{"formula": "Heusler Co2MnSi", "sg": "Fm-3m, no. 225", "case": "isolated Ti impurity", "xc": "DFT (r2SCAN)", "remark": "it replaces Mn", "heat of solution at saturation [eV]": -0.05, "change of volume [Å³ per solute atom]": 3.4, "solute moment [μB]": -0.3}
{"formula": "full-Heusler AlCo2Mn", "case": "isolated As impurity", "xc": "DFT (r2SCAN)", "remark": "it replaces Al", "heat of solution at saturation [eV]": -0.42, "change of volume [Å³ per solute atom]": 0.9}
{"formula": "Sc3Fe2Si3", "sg": "Cmcm", "case": "dilute As solute", "xc": "DFT (r2SCAN)", "remark": "it replaces Si", "heat of solution at saturation [eV]": 0.35, "change of volume [Å³ per solute atom]": -0.2}
{"formula": "rock-salt TiN", "sg": "Fm-3m", "case": "dilute As solute", "xc": "DFT (r2SCAN)", "remark": "it replaces N", "heat of solution at saturation [eV]": 4.31, "change of volume [Å³ per solute atom]": 14.6}
{"formula": "Pd3Si", "sg": "Pnma, no. 62", "case": "isolated Ga impurity", "xc": "DFT (r2SCAN)", "remark": "it replaces Si", "heat of solution at saturation [eV]": 0.09, "change of volume [Å³ per solute atom]": 1.8}
{"formula": "C15 lanthanum dialuminide", "case": "isolated S impurity", "xc": "DFT (r2SCAN)", "remark": "it replaces Al", "heat of solution at saturation [eV]": 3.21, "change of volume [Å³ per solute atom]": -1.7}
{"formula": "Fe4P2Zr", "sg": "P4_2/mnm, no. 136", "case": "isolated Y impurity", "xc": "DFT (r2SCAN)", "remark": "it replaces Zr", "heat of solution at saturation [eV]": 0.50, "change of volume [Å³ per solute atom]": 6.4}
{"formula": "B2 ruthenium monoaluminide", "case": "isolated Zr impurity", "xc": "DFT (r2SCAN)", "remark": "it replaces Al", "heat of solution at saturation [eV]": 0.13, "change of volume [Å³ per solute atom]": 8.7, "strongest binding with a neighbouring vacancy [eV]": 0.08}
{"formula": "ScZrMo4", "sg": "F-43m", "case": "dilute Fe solute", "xc": "DFT (r2SCAN)", "remark": "it replaces Mo", "heat of solution at saturation [eV]": 0.50, "change of volume [Å³ per solute atom]": -4.6, "solute moment [μB]": 2.4}
{"formula": "YB6 (yttrium hexaboride)", "sg": "Pm-3m, no. 221", "case": "isolated Cu impurity", "xc": "DFT (r2SCAN)", "remark": "it replaces Y", "heat of solution at saturation [eV]": 0.84, "change of volume [Å³ per solute atom]": 4.4}
{"formula": "TaW", "sg": "Fd-3m, no. 227", "case": "isolated Cu impurity", "xc": "DFT (r2SCAN)", "remark": "it replaces Ta", "heat of solution at saturation [eV]": 1.24, "change of volume [Å³ per solute atom]": -4.7}
{"formula": "CCr2V", "sg": "Cmcm, no. 63", "case": "isolated Cu impurity", "xc": "DFT (r2SCAN)", "remark": "it replaces V", "heat of solution at saturation [eV]": 0.70, "change of volume [Å³ per solute atom]": -0.3}
{"formula": "BaIrP", "sg": "P2_13, no. 198", "case": "dilute N incorporated on the P sublattice", "xc": "DFT (r2SCAN)", "heat of solution at saturation [eV]": 2.04, "change of volume [Å³ per solute atom]": -16.0}
{"formula": "Y3Ag2Al7", "sg": "R-3m", "case": "dilute In solute", "xc": "DFT (r2SCAN)", "remark": "it replaces Al", "heat of solution at saturation [eV]": 0.34, "change of volume [Å³ per solute atom]": 7.1}
{"formula": "Co7W", "sg": "P-6m2, no. 187", "case": "isolated Sn impurity", "xc": "DFT (r2SCAN)", "remark": "it replaces W", "heat of solution at saturation [eV]": 0.11, "change of volume [Å³ per solute atom]": 5.9}
{"formula": "OTi3", "sg": "P-31c, no. 163", "case": "isolated Si impurity", "xc": "DFT (r2SCAN)", "remark": "it replaces Ti", "heat of solution at saturation [eV]": 2.36, "change of volume [Å³ per solute atom]": 0.2}
{"formula": "ScTi2N3", "sg": "Immm", "case": "dilute Sn solute", "xc": "DFT (r2SCAN)", "remark": "it replaces Ti", "heat of solution at saturation [eV]": 3.39, "change of volume [Å³ per solute atom]": 6.8}
{"formula": "MnP-type nickel monosilicide", "sg": "Pnma, no. 62", "case": "isolated Ge impurity", "xc": "DFT (r2SCAN)", "remark": "it replaces Si", "heat of solution at saturation [eV]": 0.21, "change of volume [Å³ per solute atom]": 2.5}
{"formula": "CaZnGe", "sg": "P63/mmc", "case": "dilute As solute", "xc": "DFT (r2SCAN)", "remark": "it replaces Ge", "heat of solution at saturation [eV]": 0.54, "change of volume [Å³ per solute atom]": -1.5}
{"formula": "Sr2RhO4 (distrontium rhodate)", "sg": "I4_1/acd, no. 142", "case": "isolated In impurity", "xc": "DFT (r2SCAN)", "remark": "it replaces Rh", "heat of solution at saturation [eV]": 0.97, "change of volume [Å³ per solute atom]": 9.2}
{"formula": "CuPSiZr", "sg": "P4/nmm, no. 129", "case": "isolated Mo impurity", "xc": "DFT (r2SCAN)", "remark": "it replaces Zr", "heat of solution at saturation [eV]": 1.74, "change of volume [Å³ per solute atom]": -7.2}
{"formula": "Mo2C (molybdenum hemicarbide)", "sg": "P-31m, no. 162", "case": "isolated Cr impurity", "xc": "DFT (r2SCAN)", "remark": "it replaces Mo", "heat of solution at saturation [eV]": 0.28, "change of volume [Å³ per solute atom]": -2.0, "solute moment [μB]": 2.1}
{"formula": "epsilon-Ag3Sn", "case": "isolated Ti impurity", "xc": "DFT (r2SCAN)", "remark": "it replaces Ag", "heat of solution at saturation [eV]": 0.82, "change of volume [Å³ per solute atom]": -0.9}
{"formula": "ordered TiGe1.5Si0.5", "sg": "Pmma, no. 51", "case": "isolated P impurity", "xc": "DFT (r2SCAN)", "remark": "it replaces Si", "heat of solution at saturation [eV]": 1.07, "change of volume [Å³ per solute atom]": 0.6}